## (2×2)-O_hcp/Ru(0001) at θ_O = 0.25, surface Ru atom (bonded to O and 9 Ru, and to Ge of the adsorbate; 1.1 Å below the adsorbate-free surface's top heavy atom) beside reacted GeH4 (split into GeH3 (on Ru) and H (on Ru)), at a coverage of 0.99/nm²
RPBE ΔSCF on r2SCAN+rVV10 geometries results
remark: its lab check passed, but had no case like this; other products may be lower
Fermi-referenced Ru 3d5/2 XPS binding energy calibrated to a single measured peak: 280.00 eV
ΔBE(Ru 3d5/2) vs. the substrate peak: 0.01 eV